Formula; Space group; Case; Theory; Remark; Result
tetragonal Sr2Cu3Ga4Ge; P-4m2; -; DFT (r2SCAN); -; density of states N(E) averaged over approximately EF ± 0.4 eV 0.380 states/eV per atom
monoclinic Pt6Zn2PbSb3; Pm; -; SevenNet-l3i5 (machine-learned potential); -; formation energy from the elements -0.38 eV atom⁻¹
Ca5Ag; C2/m; (100) surface, 12.1 Å film; PBEsol+D3; doubtful; density of states N(E) averaged over approximately EF ± 0.2 eV 1.258 states/eV per atom
Pt2NiCu5; R3m; (11-20) surface, 5.3 Å film; DFT (r2SCAN); -; electron work function 4.59 eV